First-principles data

* velikite (Cu2HgS4Sn), vanadium incorporated on the Sn sublattice, 1 in 4: AM05 total spin magnetic moment of the cell 0.926 μB, maximum local spin moment 1.120 μB
* La2Pt5Zn5 in Pmmm, neutral La vacancy (next to 10 Pt and 8 Zn), 24-atom cell: AM05 electronic density of states near the Fermi level (within about 0.4 eV) 0.422 states/eV per atom
* NaAuI3 in C2/m, (100) surface, 11.0 Å film: PET-MAD-S 1.6+D3(BJ) (machine-learned potential) surface energy per unit area 0.18 J/m²
* Cu5Ni in P-3m1: r2SCAN+rVV10 (remark: doubtful: it includes the strain energy of another functional's geometry) ΔH_f 0.01 eV/atom
* MnO4Pd in C2/m, free-standing 2D crystal, 2 layers: rVV10 (remark: not the ground state) maximum local spin moment 2.589 μB
* Ir3O12Sr5 in P-62m, Ru(Ir) center, 1 in 6: HSE06 (remark: doubtful: the cells may be in different spin or electronic states, so their differences needn't come from the stated change) substitution energy E_sub -4.18 eV
* N3ScY2 in P-3m1: HSE06 a 3.364 Å, cell length c 8.235 Å, ρ_calc 5.450 g/cm³, mean nearest-neighbour distance 2.364 Å, minimum distance between any two atoms 2.321 Å
* H2S2Sr in P-3m1, neutral V(H) center, 45-atom cell: r2SCAN+D3(BJ) total spin magnetic moment of the cell 1 μB
* Cd2CuSc3Si2Zn in Amm2: r2SCAN ρ_calc 5.638 g/cm³, mean nearest-neighbour distance 2.632 Å, a 4.079 Å, b lattice parameter 11.77 Å, cell length c 6.685 Å, average distance from Zn to its 12 nearest neighbors 2.879 Å
* Ag3Al2AuHg2Sc8 in Cm: HSE12 computed band gap 0.00 eV
* AuSiY in Cmc2_1: SCAN+rVV10 electronic density of states near the Fermi level (within about 0.4 eV) 0.407 states/eV per atom
* CaIrIn4 in Pmma, (001) surface, 7.4 Å film: r2SCAN electronic density of states near the Fermi level (within about 0.2 eV) 0.872 states/eV per atom
* GaPd2SbTi2 in I-42d: SevenNet-0 (machine-learned potential) (remark: without LO-TO splitting) highest phonon wavenumber at q = 0 (without LO–TO splitting) 224 cm-1
* S4SnV in Pmn2_1, free-standing 2D crystal, 1 layer: rVV10 total magnetic moment per atom 0.12 μ_B/atom
* MnP-type PtSi, Zr(Pt) center, 6.25% Zr: r2SCAN+SOC electronic density of states near the Fermi level (within about 0.4 eV) 0.283 states/eV per atom
* Mg3S4Te2Zn3 in P3m1, neutral V(Mg) center (site 3 of 3), 36-atom cell, from the pure elements: r2SCAN+rVV10 (remark: doubtful: it includes the strain energy of another functional's geometry) defect formation enthalpy ΔH_f 2.86 eV
* MoS2Se2Ta in P2/m, free-standing 2D crystal, 1 layer: rev-vdW-DF2 (remark: doubtful) workfunction 6.02 eV
* Ba2SnTiO6 in Fm-3m: TASK (remark: doubtful) directional harmonic mean hole mass ⟨1/m_h*⟩⁻¹ 1.157 m_0
* AgCNS in Pnnm, Se(N) center, 12.5% Se: r2SCAN+D3(BJ)-ATM total spin magnetic moment of the cell 1 μB, maximum local spin moment 0.373 μB
* Mo6Nb5Ta(001) surface in Immm, 6.8 Å film: r2SCAN electronic density of states near the Fermi level (within about 0.2 eV) 1.108 states/eV per atom
* CrRh3 in I4/mmm, (100) surface, 3.7 Å film: r2SCAN (remark: doubtful: it includes the strain energy of another functional's geometry) surface energy per unit area 2.48 J/m²
* In4MgNi2 in R-3m: r2SCAN volume 20.7 Å³ per atom
* Mg2S8ScTi3 in R-3m, neutral Sc(Ti) center, 28-atom cell: PBEsol electronic density of states near the Fermi level (within about 0.4 eV) 0.587 states/eV per atom
* Al5La3Ni in P31m, Sn(Al) center (9-fold site), 1 in 15: PBEsol electronic density of states near the Fermi level (within about 0.4 eV) 0.672 states/eV per atom
* HfTa5W6 in C2/m: r2SCAN a 7.937 Å, b lattice parameter 13.75 Å, cell length c 4.583 Å
* CoGaGeRu(110) surface in F-43m, 6.2 Å film: AM05 workfunction 4.60 eV
* alpha-AgO3V(001) surface in C2/c, 10.6 Å film: HISS electron affinity (EA) 4.47 eV
* GaGeMn in P4/nmm, Cd(Mn) center, 1 in 8: r2SCAN a 4.110 Å, cell length c 5.920 Å, average distance from the impurity site to the 12 nearest atoms 2.821 Å, relative change in volume per atom 4.546 %
* B2 CoSc(110) surface, 13.0 Å film: r2SCAN mean nearest-neighbour distance 2.667 Å, film thickness measured between the outermost atomic centers 11.04 Å, minimum distance between any two atoms 2.632 Å
* Sr2Lu2CP2 in P-6m2, neutral C-on-P antisite, under -0.75% of biaxial strain in the (0001) plane (on the ordered crystal's own axes), 28-atom cell: r2SCAN+rVV10 electronic density of states near the Fermi level (within about 0.4 eV) 0.422 states/eV per atom
* LaZrNbN3 in P21/m: PBEsol B_0 223 GPa
* AsScY(101) surface in P4/nmm, 3.6 Å film: r2SCAN workfunction 3.45 eV